We ran LAK on r2SCAN geometries on an O atom (bonded to 1 In, 1 Ga and 1 Zn at 1.89 to 2.04 Å) in InGaZnO4 in a low-density amorphous state at 4.75 g/cm³ (pristine structure from quench run 7) (remark: such values missed their lab check; a learned potential made the glass; the sign means little, as η is near 1) and found that its ¹⁷O quadrupolar coupling constant C_Q is -3.44 MHz.